Crystal  Space group  Method  Remark  Enthalpy of formation [eV atom⁻¹]  experimental value
tetragonal SnSrLi2Se4  I-42m  r²SCAN+D3(BJ)-ATM  doubtful: it includes the strain energy of another functional's geometry  -1.3  -
tetragonal Sn2Ru  I4/mcm  GGA-PBEsol  -  -0.2  -
monoclinic SnO2  Cc  r²SCAN+D3(BJ)  doubtful: it includes the strain energy of another functional's geometry  -1.4  SnO2 (rutile, P42/mnm): formation enthalpy = -138.8 kcal/mol
tetragonal WTiSi  P4/nmm  optB88-vdW  -  -0.4  -
monoclinic Cu2Ba2SSe2  C2/m  r²SCAN  -  -1.4  -
triclinic Si3GeS8  P1  HSE06+D3(BJ)  -  -0.8  -
trigonal Cd3HgSTe3  P3m1  r²SCAN+rVV10  -  -0.5  -
TaNb2RuN4  P3m1  N12  doubtful: it includes the strain energy of another functional's geometry  -0.5  -
cubic GaZr6Si  Pm-3  r²SCAN  -  -0.3  -
tetragonal NiHfSc  P4/nmm  GGA-PBEsol  -  -0.3  -
trigonal Ga2Cu2ScCa  P-3m1  LAK  -  -0.5  -
Mg3P2  P-3m1  WC  doubtful: it includes the strain energy of another functional's geometry  -0.7  Mg3P2 (Ia-3): formation enthalpy = -464.42 kJ/mol (298 K)
K4Pd2S5O  Cm  optPBE-vdW  -  -0.8  -
trigonal AlInCaCl6  P312  r²SCAN  -  -1.9  -
Zr2Ir3Al2  R-3m  vdW-DF-C09  doubtful: it includes the strain energy of another functional's geometry  -0.8  -
hexagonal InMg2N  P63/mmc  DFT-LDA  doubtful: it includes the strain energy of another functional's geometry  -0.6  -